| crystal | space group | functional | remark | enthalpy of mixing ΔH_mix from the R3 end members Sn3Ge5 and Sn3Si5 [meV per atom] |
|---|---|---|---|---|
| Sn3Si3Ge2 | P1 | optB86b-vdW | doubtful: it includes the strain energy of another functional's geometry | 7.377 |